DFT results

Calculations on the reaction AlCl3 → AlCl2* + Cl* at a full inhibitor layer of butanethiol (bound by BuSH → C4H9S* + ½ H2; 6.1 per nm²) on clean W(110) surface (lateral cell area: 1.48 nm²) with r2SCAN+rVV10 (remark: not checked against measurements; the inhibitors move aside, over an unknown barrier) yield a reaction energy to the adsorbed products, relative to the separated reactants of 0.12 eV. Calculations on H2 adsorbed on a full inhibitor layer of thiophene (bound by thiophene → C4H3S* + ½ H2; 4.7 per nm²) on clean Cu(111) surface (lateral cell area: 1.48 nm²) with r2SCAN+rVV10 yield a min. d(H···H) between adsorbate and surface of 2.58 Å and a Bader charge of the adsorbate of 0.00 e. With optB88-vdW//r2SCAN+rVV10, we obtain for the reaction [C2H5S]* + Ru(EtCp)2 → EtCp* + [C2H5S]Ru(EtCp) (Ru(EtCp)2 = bis(ethylcyclopentadienyl)ruthenium) at a full inhibitor layer of diethyl sulfide (bound by Et2S → C2H5S* + C2H5*; 2.2 per nm²) on pristine TiN(100) (lateral cell area: 1.78 nm²) (remark: not checked against measurements) a reaction energy to the adsorbed products, relative to the separated reactants of 0.50 eV. Calculations on the reaction O-[C3H9Si]* + Ru(EtCp)2 → O-Ru(EtCp)* + [C3H9Si]EtCp (Ru(EtCp)2 = bis(ethylcyclopentadienyl)ruthenium) at a full inhibitor layer of (dimethylamino)trimethylsilane (bound by SiMe3(NMe2) + H* → SiC3H9* + C2H7N; 2.5 per nm²) on amorphous Si2N2O with 1.7 NH2, 3.4 OH and 3.4 NH per nm² (1.18 nm² cell, gas at 10 Pa) with transition-state theory on rev-vdW-DF2//r2SCAN+rVV10 (remark: not checked against measurements; from a constrained structure, not a true saddle; its edge-sharing tetrahedra may be unusually reactive; one patch of a glass that a learned potential made; the slab has a lower form; with estimated vibrations) yield a log10[k(250 °C)/s⁻¹] for the adsorbed precursor state reacting of -39.1. Calculations on MoO2Cl2 adsorbed on GaN(0001), with OH on three in four of the top Ga atoms and H2O on the rest (1.05 nm² cell) with transition-state theory on rev-vdW-DF2//r2SCAN+rVV10 (remark: not checked against measurements; includes a rearrangement of the surface; the polar slab has an unscreened field; the slab has a lower form) yield an Arrhenius desorption activation energy of the intact molecule at 250 °C of 1.09 eV, a common logarithm of k$_{des}$ in s⁻¹ for the molecularly adsorbed species leaving intact at 150 °C of 6.7, a common logarithm of k$_{des}$ in s⁻¹ for the molecularly adsorbed species leaving intact at 250 °C of 9.2, a common logarithm of k$_{des}$ in s⁻¹ for the molecularly adsorbed species leaving intact at 350 °C of 10.8 and a common logarithm of k$_{des}$ in s⁻¹ for the molecularly adsorbed species leaving intact at 450 °C of 12.0. With rev-vdW-DF2//r2SCAN+rVV10, we obtain for H2 adsorbed on a full inhibitor layer of N,N-dimethylaniline (bound by PhNMe2 → C8H10N* + ½ H2; 2.0 per nm²) on clean Mo(110) surface (lateral cell area: 1.54 nm²) (remark: r2SCAN+rVV10 missed its lab check on layers' densities and losses) an adsorption energy for molecular (undissociated) adsorption, negative if favourable of -0.07 eV. With transition-state theory on rev-vdW-DF2//r2SCAN+rVV10, we obtain for the reaction MoCl5 → MoCl4* + Cl* on (0001)-oriented Ru with a (2×2) superstructure of hcp-bound O (one O per four surface Ru atoms) (lateral cell area 1.01 nm², under 10 Pa of gas) (remark: this method missed its lab check on sticking probabilities) an Arrhenius activation energy of the reaction from the adsorbed state at 250 °C of 0.09 eV, a log10[k(250 °C)/s⁻¹] for the adsorbed precursor state reacting of 11.7, a log10 k$_r$ (reverse reaction, k$_r$ in s⁻¹) at 250 °C of 7.5 and a decadic logarithm of the reaction probability per incident molecule at 250 °C of 0.0. Calculations on the reaction Ru(tmm)(CO)3 → Ru(tmm)(CO)2* + CO (Ru(tmm)(CO)3 = tricarbonyl(trimethylenemethane)ruthenium) at a full inhibitor layer of 3-hexyne (bound by hexyne + H* → C6H11*; 2.7 per nm²), less one molecule per cell, on amorphous WO$_3$ slab with a surface OH density of 4.1 per nm², modeling the native oxide on tungsten (lateral cell area 1.46 nm², under 10 Pa of gas) with transition-state theory on HSE06-D3(BJ)//r2SCAN+rVV10 (remark: not checked against measurements; from a constrained structure, not a true saddle; one patch of a glass that a learned potential made; with estimated vibrations) yield a log10 of the net rate per site in s⁻¹ at 150 °C, ignoring competing reactions of -18.2, a log10 of the net rate per site in s⁻¹ at 250 °C, ignoring competing reactions of -14.8 and a log10 of the net rate per site in s⁻¹ at 350 °C, ignoring competing reactions of -12.5. With transition-state theory on optB88-vdW//r2SCAN+rVV10, we obtain for MoOF4 adsorbed on a full inhibitor layer of acetylacetone (enol) (bound by Hacac + OH* → C5H7O2* + H2O; 3.6 per nm²), less one molecule per cell, on amorphous Al$_2$O$_3$ with 7.2 OH/nm² (lateral cell area 1.11 nm², under 10 Pa of gas) (remark: not checked against measurements; one patch of a glass that a learned potential made; the slab has a lower form; with estimated vibrations) a log10 of the fractional coverage of physisorbed or chemisorbed intact molecules in equilibrium with the gas at 400 °C, not counting reactions of -4.8. With r2SCAN+rVV10, we obtain for the reaction [C6H6N]* + Ru(tmm)(CO)3 → [C6H6N]Ru(tmm)(CO)2* + CO (Ru(tmm)(CO)3 = tricarbonyl(trimethylenemethane)ruthenium) at a full inhibitor layer of aniline (bound by aniline → C6H6N* + H*; 1.7 per nm²) on bare a-HfO$_2$ (lateral cell area: 1.19 nm²) (remark: an unconfirmed saddle; one patch of a glass that a learned potential made) a TS bond length of the reacting Ru–N pair of 3.03 Å and a TS bond length of the reacting Ru–C pair of 2.71 Å. With transition-state theory on optB88-vdW//r2SCAN+rVV10, we obtain for the reaction MoO2Cl2 → MoOCl2* + O* at a full inhibitor layer of pyridine (bound by pyridine → C5H4N* + ½ H2; 5.2 per nm²) on bare cubic TaN(100), distorted (1.54 nm² cell, gas at 10 Pa) (remark: not checked against measurements; the ideal slab's distortion is peculiar to this cell; the reference layer relaxed to a lower form; with estimated vibrations) a log10 k$_r$ (reverse reaction, k$_r$ in s⁻¹) at 400 °C of 1.5. Calculations on MoCl5 adsorbed on a full inhibitor layer of (dimethylamino)dimethyl(3,3,3-trifluoropropyl)silane (bound by SiMe2(C2H4CF3)(NMe2) + H* → SiC5H10F3* + C2H7N; 2.1 per nm²) on amorphous SiO$_2$ with 4.1 OH/nm² (lateral cell area: 1.45 nm²) with transition-state theory on optB88-vdW//r2SCAN+rVV10 (remark: not checked against measurements; one patch of a glass that a learned potential made; the slab has a lower form; with estimated vibrations) yield an Arrhenius desorption activation energy of the intact molecule at 400 °C of 0.66 eV, a common logarithm of k$_{des}$ in s⁻¹ for the molecularly adsorbed species leaving intact at 250 °C of 10.1, a common logarithm of k$_{des}$ in s⁻¹ for the molecularly adsorbed species leaving intact at 400 °C of 11.6 and a common logarithm of k$_{des}$ in s⁻¹ for the molecularly adsorbed species leaving intact at 550 °C of 12.5. With r2SCAN+rVV10, we obtain for the reaction Ru(cymene)(chd·H)* + H2 → RuH(cymene)* + chd·H2 on a-Ta$_2$O$_5$ (4.7 OH nm⁻²) bearing O-Ru(cymene)(chd·H)* from O-H* + Ru(cymene)(chd) → O-Ru(cymene)(chd·H)* (lateral cell area: 1.27 nm²) (remark: one patch of a glass that a learned potential made; other bonds change too; the slab has a lower form) a length of the new Ru-H bond in the product of 1.64 Å. Calculations on the reaction O-H* + HfCl4 → O-HfCl3* + HCl at a full inhibitor layer of ethanol (bound by EtOH + OH* → C2H5O* + H2O; 3.4 per nm²) on amorphous MoO$_3$ with 4.1 OH/nm² (model of the native oxide on Mo) (lateral cell area: 1.46 nm²) with HSE06-D3(BJ)//r2SCAN+rVV10 (remark: not checked against measurements; from a constrained structure, not a true saddle; one patch of a glass that a learned potential made) yield an apparent activation energy relative to the separated reactants of -0.42 eV, an activation barrier from the adsorbed state of 1.24 eV and a ΔE$_{TS}$ = E$_{TS}$(with inhibitor) − E$_{TS}$(without inhibitor), best site on each surface of 0.09 eV. Calculations on the reaction O-[C3H9Si]* + Ru(EtCp)2 → O-Ru(EtCp)* + [C3H9Si]EtCp (Ru(EtCp)2 = bis(ethylcyclopentadienyl)ruthenium) at a full inhibitor layer of (dimethylamino)trimethylsilane (bound by SiMe3(NMe2) + H* → SiC3H9* + C2H7N; 2.3 per nm²) on rutile SnO$_2$(110) bearing 4.7 on-top (terminal) OH and 4.7 bridging OH per square nanometre (lateral cell area: 1.29 nm²) with optB88-vdW//r2SCAN+rVV10 (remark: not checked against measurements; from a constrained structure, not a true saddle; sensitive to the slab's thickness) yield an apparent activation energy relative to the separated reactants of 4.92 eV and an activation barrier from the adsorbed state of 5.61 eV. With transition-state theory on r2SCAN+rVV10, we obtain for the reaction MoCl5 → MoCl4(Cl)* + Cl* (in which the surface's Si-Cl bond parts, with what it took from the surface in brackets) on β-Si$_3$N$_4$(0001) with Cl and NH coverages of 6.0 and 6.0 nm⁻² (lateral cell area 1.50 nm², under 10 Pa of gas) (remark: this method missed its lab check on sticking probabilities) an Arrhenius activation energy of the reaction from the adsorbed state at 250 °C of 1.82 eV, a log10 of the first-order pre-exponential factor for reaction of the adsorbed species in s⁻¹ at 250 °C of 11.8, a log10[k(250 °C)/s⁻¹] for the adsorbed precursor state reacting of -5.8, a log10 k$_r$ (reverse reaction, k$_r$ in s⁻¹) at 250 °C of -5.5 and a decadic logarithm of the reaction probability per incident molecule at 250 °C of -19.8. Calculations on tetrakis(dimethylamido)hafnium adsorbed on a full inhibitor layer of acetic acid (bound by AcOH → C2H3O2* + ½ H2; 7.2 per nm²), less one molecule per cell, on clean Pt(111) surface (lateral cell area 1.67 nm², under 10 Pa of gas) with transition-state theory on r2SCAN+rVV10 (remark: not checked against measurements; the inhibitors move aside, over an unknown barrier; with estimated vibrations) yield a log10 of the fractional coverage of physisorbed or chemisorbed intact molecules in equilibrium with the gas at 250 °C, not counting reactions of -6.9. Calculations on the reaction Hf(NMe2)4 → Hf(NMe2)3* + NMe2* (Hf(NMe2)4 = tetrakis(dimethylamido)hafnium) at a full inhibitor layer of butylphosphonic acid (bound by BuPO3H2 → PC4H10O3* + ½ H2; 5.4 per nm²), less one molecule per cell, on clean Co(0001) surface (lateral cell area 1.47 nm², under 10 Pa of gas) with transition-state theory on rev-vdW-DF2//r2SCAN+rVV10 (remark: not checked against measurements; a structure isn't fully relaxed; from a constrained structure, not a true saddle; the final products' energy is unknown; the inhibitors move aside, over an unknown barrier; with estimated vibrations) yield a log10 of the net rate per site in s⁻¹ at 150 °C, ignoring competing reactions of -67.0, a log10 of the net rate per site in s⁻¹ at 250 °C, ignoring competing reactions of -55.2 and a log10 of the net rate per site in s⁻¹ at 350 °C, ignoring competing reactions of -47.2. With ωB97M-V//r2SCAN+rVV10, we obtain for tricarbonyl(trimethylenemethane)ruthenium adsorbed on Si$_{0.5}$Ge$_{0.5}$(100) with Si–Ge dimers each carrying OH on the Si and H on the Ge, the OH alternating sides along the row (lateral cell area: 1.22 nm²) (remark: not checked against measurements; one random arrangement of the alloy) an adsorption energy for molecular (undissociated) adsorption, negative if favourable of -0.61 eV. With transition-state theory on optB88-vdW//r2SCAN+rVV10, we obtain for the reaction Mo(cht)(CO)2* + H2 → MoH(CO)2(cht·H)* (and then MoC9H10O2 leaves to the gas) on Si(100)-(2×1), with one H on each dimer atom, carrying the product of Mo(cht)(CO)3 → Mo(cht)(CO)2* + CO (lateral cell area 1.18 nm², under 10 Pa of gas) (remark: not checked against measurements; an upper limit; with estimated vibrations) a log10 of the net rate per site in s⁻¹ at 150 °C, ignoring competing reactions of -9.1, a log10 of the net rate per site in s⁻¹ at 250 °C, ignoring competing reactions of -6.6, a log10 of the net rate per site in s⁻¹ at 350 °C, ignoring competing reactions of -4.9 and a log10 of the net rate per site in s⁻¹ at 450 °C, ignoring competing reactions of -3.7. Calculations on the reaction RuEt(CO)2* + H2 → RuH(CO)2* + C2H6 on wurtzite CoO(0001) with 5.7 bridging OH per nm² (a model of cobalt's native oxide), carrying the product of O-H* + RuCpEt(CO)2 → O-RuEt(CO)2* + CpH (lateral cell area 1.40 nm², under 10 Pa of gas) with transition-state theory on rev-vdW-DF2//r2SCAN+rVV10 (remark: not checked against measurements; a higher saddle may lie on the way; this method nearly closes the oxide's gap) yield a log10 of the net rate per site in s⁻¹ at 150 °C, ignoring competing reactions of -8.4, a log10 of the net rate per site in s⁻¹ at 250 °C, ignoring competing reactions of -6.3, a log10 of the net rate per site in s⁻¹ at 350 °C, ignoring competing reactions of -4.9 and a log10 of the net rate per site in s⁻¹ at 450 °C, ignoring competing reactions of -3.9. Calculations on the reaction Hf(NMe2)4 → C8H23HfN4* + H* (by C-H scission; Hf(NMe2)4 = tetrakis(dimethylamido)hafnium) on bare RuO2(110) (1.18 nm² cell, gas at 10 Pa) with transition-state theory on r2SCAN+rVV10 (remark: this method missed its lab check on sticking probabilities; r2SCAN+rVV10's magnetism here may be an artefact; with estimated vibrations) yield a log10 of the first-order pre-exponential factor for reaction of the adsorbed species in s⁻¹ at 250 °C of 13.0 and a log10[k(250 °C)/s⁻¹] for the adsorbed precursor state reacting of 10.5. Calculations on the initial uptake of bis(ethylcyclopentadienyl)ruthenium with no inhibitor on bare Ru(0001) versus hydroxylated wurtzite ZnO(0001), with 5.6 bridging OH per nm² (at 10 Pa precursor) with transition-state theory on rev-vdW-DF2//r2SCAN+rVV10 (no better than guessing on published processes) (remark: this method missed its lab check on sticking probabilities; first steps on ideal surfaces, not a film's selectivity; this approach missed its lab check on selectivity; uptake on Ru(0001) may be too high; uptake on ZnO may be too high) yield a log10 of the uptake selectivity for Ru(0001) over ZnO (ratio of rates) at 150 °C of 14.5. Calculations on the reaction Ge-H* + MoF6 → Ge-F* + MoHF5 on Ge(100)-(2×1):H with one H per dimer atom (lateral cell area: 1.28 nm²) with HSE06-D3(BJ)//r2SCAN+rVV10 (remark: r2SCAN+rVV10 missed its lab check on barriers; a higher saddle may lie on the way; the path was followed in a higher electronic state) yield an apparent activation energy relative to the separated reactants of 0.31 eV.